Calculated properties

ordered CdSe0.6Te0.4 (Imm2), (010) plane strained biaxially by +1.6%; bond-order (force field) (remark: without LO-TO splitting); highest phonon wavenumber at q = 0 (without LO–TO splitting): 218 cm⁻¹
MnLa2O4 (I4/mmm); PBEsol; net magnetization: 0.0 μ_B/atom
RbAuICl (R3m); PBEsol; average volume per atom: 49 Å^3/atom
Mg2Au2Y (I4/mmm), lattice parameters set to YAu2Al2 values; r2SCAN; phonon-limited in-plane resistivity ρab at 300 K: 16.71 μΩ-cm; ρph(300 K) along c: 18.53 μΩ-cm; electron-phonon coupling parameter: 0.564; electron mean free path at 300 K: 6.001 nm
In2Cd3MgCa6 (I4mm), lattice parameters set to Ca6MgCd3Al2 values; r2SCAN; density of states within about 0.4 eV of the Fermi energy: 0.534 states/eV per atom
InZr3N (Pm-3m); PBEsol; incompressibility: 150 GPa
WSTe (R3m), (0001) plane strained biaxially by -1.5%; PBEsol on HSE06 bands + SOC; 300 K electron mobility averaged over x, y and z: 372.4 cm²/(V s); directionally averaged electron mobility in the plane of the applied strain at T = 300 K: 396.7 cm²/(V s); out-of-plane electron mobility at 300 K under in-plane strain: 323.8 cm²/(V s); direction-averaged hole drift mobility at 300 K: 139.2 cm²/(V s); mean μp within the strained plane at T = 300 K: 163.2 cm²/(V s); mobility of holes along the normal to the strained plane at T = 300 K: 91.26 cm²/(V s)
Zr3Si5 (P-62m); r2SCAN; density of states within about 0.2 eV of the Fermi energy: 0.518 states/eV per atom